Computed values

With GGA-PBE, we obtain for TiSiC2 (P63mc) a hole effective mass (harmonic mean over directions) of 0.604 m_e.
Calculations on CsZnVO4 (Pna21) with r²SCAN yield a largest on-site spin moment of 0.000 μB.
Calculations on YAg2 (I4/mmm) (sheared by +0.75% between the [110] and [001] axes) with GGA-PBE yield a lowest ω_opt(Γ) (< 0 if imaginary) of 99.04 cm⁻¹.
Calculations on a free-standing 2D crystal of Sn2GeS6 (same cell size and shape as Sn2GeSe6) with HSE yield a theoretical E_gap of 2.23 eV.
With GGA-PBEsol, we obtain for BaCaPb2O6 (P4/mmm) a formation enthalpy of -1.65 eV per atom.
With r2SCAN+rVV10, we obtain for PbGePBr (Pmn21) ((010) biaxial strain, ε = +1%) a theoretical E_gap of 0.85 eV.
Calculations on NiAl2 (Immm) (-1.6% biaxial strain in the (001) plane) with GGA-PBE yield a lowest ω_opt(Γ) (< 0 if imaginary) of 197.7 cm⁻¹.
Calculations on Na2H2SbI (Pm) with MACE-MPA-0 (machine-learned potential) (remark: doubtful: it relaxed to a cell whose proportions differ from the given one's by over 8%) yield a formation enthalpy of -0.44 eV per atom.
Calculations on Sc3Al2InN6 (P-1) (P-1-ordered, unlike-pair fraction 43%) with LDA (remark: doubtful: it includes the strain energy of another functional's geometry) yield a relative energy E_rel (reference: Cm ordering) of -1.636 meV/atom.
With PET-OMat-S (machine-learned potential), we obtain for V2WCN2 (Amm2) ((001) biaxial strain, ε = +1.5%) a V/N of 9.6 A^3/atom.
Calculations on α-PbO2-type TiO2 with GGA-PBEsol yield a ΔE relative to P21/c of -11.12 meV/atom.
With GGA-PBE, we obtain for TiTa2Si6 (C222) (-3% strain applied along the [010] axis) a maximum first-shell Si–neighbour separation r_max of 2.818 Å and a mean lateral strain ε_lat of 0.440 %.
Calculations on ordered Si0.5Ge0.25Sn0.25 (P3m1) with GGA-PBE yield a lowest ω_opt(Γ) (< 0 if imaginary) of 57.62 cm⁻¹.
Calculations on Be2NiZnAl2 (Pm) (pressurized to 4 GPa) with GGA-PBE yield a density of electronic states g(E) within roughly 0.4 eV on either side of the Fermi level of 0.317 states/eV per atom.
Calculations on KBaTiNbO6 (F-43m) with LDA (remark: doubtful: it includes the strain energy of another functional's geometry) yield a formation enthalpy of -3.19 eV per atom.
Calculations on beta-Sn3N4 (P63/m) (-1.5% uniaxial strain along [0001]) with CHGNet 0.3.0+D3(BJ) (machine-learned potential) yield an E(ε) − E(0) of 1.088 meV/atom and a σ (uniaxial, tension positive) of -1.261 GPa.
Calculations on Y2Sc2Al3N7 (R-3m) ((0001) biaxial strain, ε = +1.2%) with GGA-PBE yield a theoretical E_gap of 0.39 eV.
With HSE06@PBE, we obtain for ZnSiO3 (R32) (-3% uniaxial strain along [0001], other dimensions held) a theoretical E_gap of 5.51 eV.
Calculations on LaAgZn (P-6m2) with GGA-PBE yield a formation enthalpy of -0.35 eV per atom.
With GW (G₀W₀@PBE), we obtain for ordered Mg0.5Zn0.5O (P3m1) ((0001) biaxial strain, ε = +1.5%) a theoretical E_gap of 3.38 eV. When Mg0.5Zn0.5O (alloy) is measured, the band gap is 4.5 eV (film).
With optB88-vdW, we obtain for 1T-TaSe2 (P-3m1) a lowest ω_opt(Γ) (< 0 if imaginary) of 142.5 cm⁻¹.
With MACE-MPA-0 (machine-learned potential), we obtain for Ru2PdPtSi2 (P-6m2) a lowest ω_opt(Γ) (< 0 if imaginary) of -119.7 cm⁻¹.
Calculations on ordered Ga0.5Al0.5P (P3m1) (same cell size and shape as GaAlAs2) with GGA-PBEsol yield a Hill-averaged shear modulus G_H of 44.17 GPa, a modulus of elasticity (Hill average) of 102.1 GPa, an elastic constant C11 of 113.7 GPa, an elastic constant C12 of 22.66 GPa and an elastic constant C13 of 11.67 GPa.
With GGA-PBE, we obtain for a free-standing 2D crystal of SnSc2Se4 (remark: doubtful) an EA of 5.46 eV.
Calculations on PtAu (P-6m2) with MS2 yield a density of electronic states g(E) within roughly 0.2 eV on either side of the Fermi level of 0.511 states/eV per atom and an average v_F of 7.242 10⁵ m/s.
With GGA-PBE, we obtain for InSb (P63mc) (on the lattice of GaSb) an average nearest-neighbor distance of 2.688 Å and a ⟨d⟩ from the In site to its 4 NNs of 2.689 Å.
Calculations on Ga3Li (Pm-3m) (-1.6% biaxial strain in the (111) plane) with GGA-PBE yield a unit-cell parameter a of 4.062 Å, a calculated density of 5.357 g/cm^3, an average nearest-neighbor distance of 2.840 Å, a minimum distance from Li to its nearest neighbors of 2.840 Å, a maximum first-shell Li–neighbour separation r_max of 2.904 Å and a perpendicular strain ε_⊥ along the (111) normal of 1.699 %.
Calculations on NaV6O15 (Cm) with PBE+U yield a unit-cell parameter a of 15.87 Å, a cell parameter along the b axis of 3.663 Å, a lattice parameter c of 10.28 Å and a β angle of the conventional unit cell of 110.8 degrees.
Calculations on TaNbW2 (F-43m) (at 12 GPa) with GGA-PBEsol (remark: without LO-TO splitting) yield a highest phonon wavenumber at q = 0 (without LO–TO splitting) of 254 cm⁻¹.
Calculations on TiTaSiGe (Pmmm) with PET-OMAD-S (machine-learned potential) yield a V/N of 15.5 A^3/atom.
With SevenNet-l3i5 (machine-learned potential), we obtain for Mg3SeTe2 (P63mc) an elastic constant C44 of 12.22 GPa.
Calculations on PbSi4C3Ge2 (R3m) with r²SCAN yield a density of electronic states g(E) within roughly 0.2 eV on either side of the Fermi level of 0.212 states/eV per atom.